DFT results

Mn5As4 [Cmc21] | DFT-r2SCAN | formation energy from the elements: -0.4 eV/atom
triclinic MnTi₇O₁₆ [No. 2] | DFT-r2SCAN | formation energy from the elements: -3.1 eV/atom
NaLaCo2O5 [P212121] | r2SCAN+U | formation energy from the elements: -2.0 eV/atom
Tl4MnRu3O14 [R-3m] | DFT-r2SCAN | formation energy from the elements: -1.1 eV/atom
orthorhombic Mg₃CdO₄ [No. 31] | r2SCANh | formation energy from the elements: -2.4 eV/atom
Ca4Bi2O [I4/mmm] | r2SCAN+rVV10 | formation energy from the elements: -1.8 eV/atom
rhombohedral NiSc₇S₆ [No. 148] | DFT-r2SCAN | formation energy from the elements: -1.9 eV/atom
hexagonal ZnMoN₂ [No. 194] | DFT-r2SCAN | formation energy from the elements: -0.4 eV/atom
trigonal Ti₄HgCdZn₂B₇ [No. 164] | DFT-r2SCAN | formation energy from the elements: -0.8 eV/atom
orthorhombic HfRu₃ [No. 63] | DFT-r2SCAN | formation energy from the elements: -0.1 eV/atom
monoclinic Pt₈Al [No. 12] | DFT-r2SCAN | formation energy from the elements: -0.3 eV/atom
spinel MnGa₂O₄ | r2SCAN+U | formation energy from the elements: -2.2 eV/atom